Simulation summary

At the r2SCAN+rVV10 level, SiMe3Cl adsorbed on amorphous Si3N4 with 4.3 NH2 and 4.3 NH per nm² (coverage 0.86 per nm², intact) (remark: not checked against measurements; one small patch, and a learned potential made the glass; the surface is metastable, as it has a lower form) shows an adsorption energy (negative if bound) of -0.53 eV.

According to PBEsol on r2SCAN geometries, an extra Ru atom in amorphous Ta2O5 (charge +4, Fermi level at mid-gap, mean over cells' lowest sites) (remark: not checked against measurements; a learned potential made the glass) has a solution energy (against bulk Ru) of 1.88 eV and a solution energy (against a free Ru atom) of -5.88 eV.

At the PBE0-D3(BJ) on r2SCAN+rVV10 geometries level, one He atom in amorphous Ta2O5 network (at one cell's lowest site, centred 2.62 Å from the nearest atom of the undisturbed glass, closest contact He to O 2.65 Å) (remark: not checked against measurements; a learned potential made the glass) shows a solution energy (from the free gas, negative if bound) of -0.01 eV.

According to LAK on r2SCAN geometries, an In atom (bonded to 4 O; 3.29 Å from the defect) at an O vacancy holding one H (charge -1; as H on metal; the missing O was bonded to 1 In, 1 Ga and 2 Zn; nearest metals Ga at 1.9 Å, Zn at 2.0 Å, In at 2.2 Å, Zn at 2.7 Å and Ga at 3.5 Å) in low-density non-crystalline InGaZnO4 (mass density 5.53 g/cm³) (remark: such values missed their lab check, which had only other elements; a learned potential made the glass; it may ionize in a larger cell; metals trap two of the electrons, and in HSE06 such forms are almost never as stable as charge +1) has a quadrupole coupling C_Q of ¹¹⁵In of -192 MHz.